First-principles data

a-SiO2 (4.1 OH/nm²), reaction O-H* + Hf(NMe2)4 → O-Hf(NMe2)3* + HNMe2 (Hf(NMe2)4 = tetrakis(dimethylamido)hafnium) at a full inhibitor layer of (dimethylamino)dimethyl(octyl)silane (bound by SiMe2(nOct)(NMe2) + H* → SiC10H23* + C2H7N; 2.8 per nm²), less one molecule per cell,, supercell area 1.45 nm², p_gas = 10 Pa by transition-state theory on rev-vdW-DF2//r2SCAN+rVV10 (remark: not checked against measurements; one patch of a glass that a learned potential made; the reference layer relaxed to a lower form; the slab has a lower form; with estimated vibrations) → Arrhenius activation energy of the reaction from the adsorbed state at 250 °C 0.73 eV, log10[k(250 °C)/s⁻¹] for the adsorbed precursor state reacting 1.8, log10(k_−1/s⁻¹) for the reverse step at 250 °C 3.4, base-10 logarithm of the reactive sticking coefficient, 250 °C -11.1
bare Cu(111), bis(hexafluoroacetylacetonato)copper adsorbed on a full inhibitor layer of butanethiol (bound by BuSH → C4H9S* + ½ H2; 6.1 per nm²), less one molecule per cell,, 1.48 nm² cell by transition-state theory on optB88-vdW//r2SCAN+rVV10 (remark: not checked against measurements; the adsorbed precursor is ionized, so this holds only at about one per cell; with estimated vibrations) → Arrhenius activation energy of molecular desorption at 250 °C 1.45 eV, base-10 logarithm of the rate constant for desorption of the intact molecule in s⁻¹ at 150 °C 1.5, base-10 logarithm of the rate constant for desorption of the intact molecule in s⁻¹ at 250 °C 4.8, base-10 logarithm of the rate constant for desorption of the intact molecule in s⁻¹ at 350 °C 7.1
bare TiN(100), reaction RuO4 → RuO3* + O* at a full inhibitor layer of benzaldehyde (bound by benzaldehyde → benzaldehyde*; 2.2 per nm²), less one molecule per cell,, 1.78 nm² cell by r2SCAN+rVV10 (remark: not checked against measurements; from a constrained structure, not a true saddle; its electronic state is in doubt) → transition-state energy relative to the separated reactants -7.09 eV, transition-state destabilization by the inhibitor (positive if raised), inhibited minus uninhibited surface at their respective best sites -0.10 eV
bare W(110), WF6 adsorbed on a full inhibitor layer of acetic acid (bound by AcOH → C2H3O2* + ½ H2; 7.4 per nm²), 1.48 nm² cell, gas at 10 Pa by transition-state theory on rev-vdW-DF2//r2SCAN+rVV10 (remark: not checked against measurements; the adsorbed precursor is ionized, so this holds only at about one per cell; with estimated vibrations) → log10 of the equilibrium site occupancy (fraction of sites) by the intact molecule at 400 °C, neglecting reactions -5.9
a-HfO2 (6.7 OH/nm²), reaction HfCl4 → HfCl3* + Cl* at a full inhibitor layer of FC6H4NH2 (bound by FC6H4NH2 + OH* → C6H5NF* + H2O; 3.3 per nm²), supercell area 1.19 nm², p_gas = 10 Pa by transition-state theory on HSE06-D3(BJ)//r2SCAN+rVV10 (remark: not checked against measurements; from a constrained structure, not a true saddle; one patch of a glass that a learned potential made; the top may be a constrained point on the way into the layer; the top of the way in, as none of the reaction's own was located; with estimated vibrations) → log10(r_net / s⁻¹) per site at 150 °C, competing reactions neglected -2.1, log10(r_net / s⁻¹) per site at 250 °C, competing reactions neglected -1.8, log10(r_net / s⁻¹) per site at 350 °C, competing reactions neglected -1.7
clean ruthenium (0001) surface, reaction Cu(hfac)2 → Cu(hfac)* + hfac* (Cu(hfac)2 = bis(hexafluoroacetylacetonato)copper) at a full inhibitor layer of (dimethylamino)trimethylsilane (bound by SiMe3(NMe2) → SiC5H14N* + ½ H2; 1.9 per nm²), less one molecule per cell,, 1.57 nm² surface unit cell by r2SCAN+rVV10 (remark: not checked against measurements) → E(adsorbed products) − E(separated reactants) -4.40 eV
bare cubic TaN(100), distorted, reaction [C2H3O2]* + HfCl4 → Cl* + [C2H3O2]HfCl3* at a full inhibitor layer of acetic acid (bound by AcOH → C2H3O2* + ½ H2; 5.2 per nm²), supercell area 1.54 nm², p_gas = 10 Pa by transition-state theory on r2SCAN+rVV10 (remark: not checked against measurements; in the adsorbed product the ligand only bridges to the surface; its electronic state is in doubt; the ideal slab's distortion is peculiar to this cell; the product can fall back, so it assumes a further step that takes 1 s; with estimated vibrations) → log10(r_net / s⁻¹) per site at 150 °C, competing reactions neglected -8.1, log10(r_net / s⁻¹) per site at 250 °C, competing reactions neglected -6.8, log10(r_net / s⁻¹) per site at 350 °C, competing reactions neglected -6.7
amorphous Si3N4 with 4.3 NH2 and 4.3 NH per nm², carrying the product of N-H* + Ru(cymene)(chd) → N-Ru(cymene)(chd·H)*, reaction Ru(cymene)(chd·H)* + H2 → RuH(cymene)(chd·H)* + H* (with that H on an atom that held the fragment), supercell area 1.16 nm², p_gas = 10 Pa by transition-state theory on r2SCAN+rVV10 (remark: not checked against measurements; a lower path may exist; its edge-sharing tetrahedra may be unusually reactive; one patch of a glass that a learned potential made; the reference surface relaxed to a lower form; the slab has a lower form; the surface rearranged as it relaxed; with estimated vibrations) → log10 of the prefactor of the reaction from the adsorbed state in s⁻¹ at 250 °C 11.5, log10[k(250 °C)/s⁻¹] for the adsorbed precursor state reacting 2.1